Calculated properties

amorphous InGaO_x (In/Ga = 1/1), O atom (bonded to 2 In and 1 Ga; 2.54 Å from the defect) at interstitial H (charge +1; as a hydroxyl; nearest metals In at 2.6 Å, In at 2.7 Å, Ga at 2.8 Å, In at 2.8 Å and Ga at 2.9 Å) | r2SCAN (remark: not checked against measurements; a learned potential made the glass; without the cell's charged background, about 0.2 eV higher per unit of positive charge; with the core hole its sign may differ) | initial-state O 1s binding-energy shift (relative to its element's mean in the defect-free film) -0.36 eV | initial-state O 1s binding-energy shift (relative to the same atom without the defect) 0.06 eV
amorphous phase of InGaZnO4 (3 K/ps quench), O atom (bonded to 2 In and 3 Zn; to 2 In and 2 Zn without the defect; 2.48 Å from the defect) at an O vacancy holding one H (charge +1; as H on metal; the missing O was bonded to 1 In, 1 Ga and 2 Zn; nearest metals Zn at 1.7 Å, Zn at 1.8 Å, Ga at 2.1 Å, In at 3.0 Å and Zn at 3.2 Å) | r2SCAN (remark: not checked against measurements; a learned potential made the glass; includes a lasting rearrangement of the glass; without the cell's charged background, about 0.2 eV higher per unit of positive charge; with the core hole its sign may differ) | initial-state O 1s binding-energy shift (relative to its element's mean in the defect-free film) 0.10 eV | initial-state O 1s binding-energy shift (relative to the same atom without the defect) 0.22 eV
amorphous InGaZnO_x (In/Ga/Zn molar ratio 1/3/2), O atom (bonded to 1 In, 1 Ga and 1 Zn; 2.87 Å from the defect) at an O vacancy holding one H (charge +1; as H on metal; the missing O was bonded to 2 In, 1 Ga and 1 Zn; nearest metals In at 2.1 Å, In at 2.2 Å, Ga at 2.2 Å, Zn at 2.6 Å and Zn at 3.6 Å) | r2SCAN (remark: not checked against measurements; a learned potential made the glass; without the cell's charged background, about 0.2 eV higher per unit of positive charge; with the core hole its sign may differ) | initial-state O 1s binding-energy shift (relative to its element's mean in the defect-free film) 0.02 eV | initial-state O 1s binding-energy shift (relative to the same atom without the defect) 0.23 eV
amorphous InGaZnO_x (In/Ga/Zn molar ratio 1/3/6), O atom (bonded to 2 Ga and 1 Zn; 3.78 Å from the defect) at an O vacancy holding two H (charge +2; as one H on metal and a hydroxyl; the missing O was bonded to 1 Ga and 3 Zn; nearest metals Ga at 1.7 Å, Zn at 2.0 Å, Zn at 2.1 Å, Zn at 2.4 Å and Ga at 3.3 Å) | r2SCAN (remark: not checked against measurements; a learned potential made the glass; includes a lasting rearrangement of the glass; without the cell's charged background, about 0.2 eV higher per unit of positive charge; with the core hole its sign may differ) | initial-state O 1s binding-energy shift (relative to its element's mean in the defect-free film) -0.22 eV | initial-state O 1s binding-energy shift (relative to the same atom without the defect) 0.06 eV
amorphous InGaZnO_x (In/Ga/Zn molar ratio 10/1/1), O atom (bonded to 4 In; 3.32 Å from the defect) at interstitial H (charge -1; as H on metal; nearest metals In at 1.7 Å, In at 2.2 Å, Zn at 2.3 Å, Zn at 3.4 Å and In at 3.5 Å) | r2SCAN (remark: not checked against measurements; a learned potential made the glass; usually not the lowest form at this charge; includes a lasting rearrangement of the glass; without the cell's charged background, about 0.2 eV higher per unit of positive charge; with the core hole its sign may differ) | initial-state O 1s binding-energy shift (relative to its element's mean in the defect-free film) 0.21 eV | initial-state O 1s binding-energy shift (relative to the same atom without the defect) 0.03 eV
amorphous InGaZnO_x (In/Ga/Zn molar ratio 2/1/2), O atom (bonded to 2 Ga and 2 Zn; to 1 Ga and 2 Zn without the defect; 3.93 Å from the defect) at interstitial H (charge +1; as a hydroxyl; nearest metals Ga at 2.3 Å, Ga at 2.3 Å, Zn at 2.7 Å, In at 2.8 Å and Zn at 3.0 Å) | r2SCAN (remark: not checked against measurements; a learned potential made the glass; without the cell's charged background, about 0.2 eV higher per unit of positive charge; with the core hole its sign may differ) | initial-state O 1s binding-energy shift (relative to its element's mean in the defect-free film) 0.56 eV | initial-state O 1s binding-energy shift (relative to the same atom without the defect) 0.88 eV
amorphous InGaZnO_x (In/Ga/Zn molar ratio 3/1/1), O atom (bonded to 3 In and 1 Zn; 3.06 Å from the defect) at an O vacancy (charge 0; the missing O was bonded to 2 In and 1 Ga; nearest metals Ga at 1.6 Å, In at 1.9 Å, In at 2.6 Å, In at 3.5 Å and In at 3.7 Å) | r2SCAN (remark: not checked against measurements; a learned potential made the glass; it may ionize in a larger cell; with the core hole its sign may differ) | initial-state O 1s binding-energy shift (relative to its element's mean in the defect-free film) -0.46 eV | initial-state O 1s binding-energy shift (relative to the same atom without the defect) -0.04 eV
amorphous InGaZnO_x (In/Ga/Zn molar ratio 1/1/2), O atom (neighbours Ga at 1.82 Å (which has 4 O), In at 2.09 Å (5 O), In at 2.13 Å (5 O); 2.74 Å from the defect) at an O vacancy (charge +2; the missing O was bonded to 1 In and 2 Ga; nearest metals In at 2.2 Å, Ga at 3.0 Å, Ga at 3.0 Å, Zn at 3.1 Å and Ga at 3.4 Å) | r2SCAN (remark: not checked against measurements; a learned potential made the glass; without the cell's charged background, about 0.2 eV higher per unit of positive charge; with the core hole its sign may differ) | initial-state O 1s binding-energy shift (relative to its element's mean in the defect-free film) 0.11 eV | initial-state O 1s binding-energy shift (relative to the same atom without the defect) 0.49 eV
amorphous In2O3 (a-In2O3), O atom (bonded to 4 In; to 3 In without the defect; 3.02 Å from the defect) at interstitial H (charge -1; as H on metal; nearest metals In at 1.9 Å, In at 2.0 Å, In at 2.9 Å, In at 3.1 Å and In at 3.1 Å) | r2SCAN (remark: not checked against measurements; a learned potential made the glass; usually not the lowest form at this charge; without the cell's charged background, about 0.2 eV higher per unit of positive charge; with the core hole its sign may differ) | initial-state O 1s binding-energy shift (relative to its element's mean in the defect-free film) 0.28 eV | initial-state O 1s binding-energy shift (relative to the same atom without the defect) 0.17 eV
amorphous InZnO_x (In/Zn = 1/1), O atom (bonded to 3 In and 1 Zn; 3.89 Å from the defect) at interstitial H (charge -1; as H on metal; nearest metals In at 1.8 Å, Zn at 1.9 Å, In at 2.5 Å, In at 2.8 Å and Zn at 2.8 Å) | r2SCAN (remark: not checked against measurements; a learned potential made the glass; usually not the lowest form at this charge; without the cell's charged background, about 0.2 eV higher per unit of positive charge; with the core hole its sign may differ) | initial-state O 1s binding-energy shift (relative to its element's mean in the defect-free film) 0.42 eV | initial-state O 1s binding-energy shift (relative to the same atom without the defect) -0.12 eV
amorphous In-Ga oxide (In:Ga = 3:1), O atom (bonded to 3 In and 1 Ga; 2.91 Å from the defect) (the higher in shift of 2 such) at an O vacancy holding one H (charge +1; as H on metal; the missing O was bonded to 3 In and 1 Ga; nearest metals In at 2.0 Å, In at 2.2 Å, In at 2.3 Å, Ga at 2.9 Å and In at 3.7 Å) | r2SCAN (remark: not checked against measurements; a learned potential made the glass; without the cell's charged background, about 0.2 eV higher per unit of positive charge; with the core hole its sign may differ) | initial-state O 1s binding-energy shift (relative to its element's mean in the defect-free film) 0.09 eV | initial-state O 1s binding-energy shift (relative to the same atom without the defect) -0.12 eV
amorphous Ga-Zn oxide (Ga:Zn = 1:1), O atom (bonded to 3 Ga; 3.09 Å from the defect) at interstitial H (charge +1; as a hydroxyl; nearest metals Ga at 2.4 Å, Ga at 2.4 Å, Ga at 2.9 Å, Ga at 3.1 Å and Ga at 3.7 Å) | r2SCAN (remark: not checked against measurements; a learned potential made the glass; without the cell's charged background, about 0.2 eV higher per unit of positive charge; with the core hole its sign may differ) | initial-state O 1s binding-energy shift (relative to its element's mean in the defect-free film) 0.78 eV | initial-state O 1s binding-energy shift (relative to the same atom without the defect) 0.00 eV